Computed values

| compound | space group | functional | atomic volume [Å³/atom] |
|---|---|---|---|
| Mg8SeTe7 | Fmm2, No. 42 | DFT-r2SCAN | 32.7 |